1. Ba3Si2GeO9 [R-3m]: HSE V/N 12.1 Å^3/atom
2. CaPd2O4 [I41/a], neutral Ca antisite on the Pd site (CaPd), calculated in a cell of 28 atoms: r²SCAN D(E) averaged from about 0.4 eV below to about 0.4 eV above EF 0.805 states/eV per atom